PBEsol0 gives Ir2K2SeTe3 (space group No. 8) (remark: doubtful: it includes the strain energy of another functional's geometry) an excess enthalpy over a mechanical mixture of R-3m KIrTe2 and R-3m KIrSe2 of 17.11 meV/atom.